Computed values

- Ge<sub>3</sub>Si<sub>3</sub>N<sub>8</sub> (Pm, no. 6), (001) biaxial strain, ε = +1.6%: PET-OMAD-S (machine-learned potential) strain energy per atom 6.749 meV/atom, average in-plane normal stress (+ tensile, − compressive) 5.860 GPa